Computed values

1. Ge grain-boundary diffusion in fcc Ir along the Σ5 (210)[001] symmetric tilt boundary: DFT-r2SCAN (remark: this method missed its lab check) segregation energy from its most stable site in bulk Ir (negative if bound) -1.25 eV